{"compound": "dissociation of adsorbed RhCl(CO)2 into adsorbed Rh(CO)2 and Cl on Cl-precovered Rh(211) (5.6 Cl atoms per nm²)", "system": "cell cross-section 1.07 nm^2", "method": "RPBE//rev-vdW-DF2", "remark": "any barrier to entering the layer is left out; no saddle, and the path may rise further", "barrier along the proposed path, relative to the gas-phase reactant [eV]": -0.67}
{"compound": "O3* → O2* + O* on acac-precovered Ir(111) (1.9 acac/nm²)", "system": "1.61 nm² cell, acac: acetylacetonate", "method": "RPBE//rev-vdW-DF2", "remark": "no saddle was found on the path", "barrier along the proposed path, relative to the gas-phase reactant [eV]": -1.89}
{"compound": "SiH4* dissociation to SiH3* + H* on the CoSi2(110) surface exposing both Co and Si", "method": "r2SCAN+rVV10//rev-vdW-DF2", "remark": "the same calculation in rev-vdW-DF2 missed its lab check; it probably has a faster way to split; no saddle, as the path falls straight to the products; a reactant or product has no intact minimum", "barrier along the proposed path, relative to the gas-phase reactant [eV]": -0.19}
{"compound": "surface reaction Al(CH3)3_ads → Al(CH3)2_ads + CH3_ads on Ru(10-15) with an Al precoverage of 5.9 × 10¹⁴ atoms/cm²", "system": "cell cross-section 1.35 nm^2", "method": "rev-vdW-DF2", "remark": "this method missed its lab check on clean surfaces' barriers; no saddle, as the path falls straight to the products; further bonds break past the saddle", "barrier along the proposed path, relative to the gas-phase reactant [eV]": -1.79}